Computed values

With r2SCAN+rVV10, we obtain for the reaction C-H* + RuO4 → C-(RuO4·H)* at a full inhibitor layer of butylphosphonic acid (bound by BuPO3H2 + OH* → PC4H10O3* + H2O; 0.7 per nm²) on methylated amorphous SiO2 (a model of SiOCH), with 2.8 Si-CH3 and 1.4 OH per nm² (1.45 nm² cell) (remark: one patch of a glass that a learned potential made; the slab may have a lower form) a reacting H-O distance at the transition state of 1.17 Å, a reacting O-C distance at the transition state of 2.31 Å and a reacting C-H distance at the transition state of 1.41 Å.